DFT results

[r²SCAN] orthorhombic LaGd2Mg3Pd2Au (space group Amm2), 155Gd Mössbauer resonance: isomer shift against a source in SmPd3 (Gd) = 0.23 mm/s, quadrupole coupling (Gd) = -1.89 mm/s, field gradient Vzz (Gd) = -4.30 ×10²¹ V/m², field gradient's asymmetry (Gd) = 0.42
[r²SCAN] tetragonal LiGdCl4 (space group I41/a), 155Gd Mössbauer resonance: isomer shift against a source in SmPd3 (Gd) = 0.62 mm/s, quadrupole coupling (Gd) = -0.25 mm/s, field gradient Vzz (Gd) = -0.56 ×10²¹ V/m², field gradient's asymmetry (Gd) = 0.00
[r²SCAN] GdAu2(SO4)4 (space group C2/m), 155Gd Mössbauer spectrum: isomer shift against a source in SmPd3 (Gd) = 0.68 mm/s, quadrupole coupling (Gd) = 1.12 mm/s, field gradient Vzz (Gd) = 2.55 ×10²¹ V/m², field gradient's asymmetry (Gd) = 0.65
[r2SCAN+rVV10] cubic La3GdO (space group Pm-3m), 155Gd Mössbauer resonance: isomer shift against a source in SmPd3 (Gd) = -0.01 mm/s
[r²SCAN] monoclinic Gd2Hf2O7 (space group C2/m), 155Gd Mössbauer resonance: isomer shift against a source in SmPd3 (Gd) = 0.52 mm/s, quadrupole coupling (Gd) = -6.36 mm/s, field gradient Vzz (Gd) = -14.5 ×10²¹ V/m², field gradient's asymmetry (Gd) = 0.41
[r²SCAN] GdCu4Au (space group F-43m), 155Gd Mössbauer spectrum: isomer shift against a source in SmPd3 (Gd) = 0.28 mm/s, quadrupole coupling (Gd) = 0.00 mm/s
[r2SCAN+rVV10] rhombohedral GdH2Cl (space group R-3m), 155Gd Mössbauer resonance: isomer shift against a source in SmPd3 (Gd) = 0.56 mm/s, quadrupole coupling (Gd) = 3.56 mm/s, field gradient Vzz (Gd) = 8.10 ×10²¹ V/m², field gradient's asymmetry (Gd) = 0.01
[r2SCAN+rVV10] monoclinic KGdGeS4 (space group P21), 155Gd Mössbauer resonance: isomer shift against a source in SmPd3 (Gd) = 0.55 mm/s, quadrupole coupling (Gd) = -3.45 mm/s, field gradient Vzz (Gd) = -7.85 ×10²¹ V/m², field gradient's asymmetry (Gd) = 0.65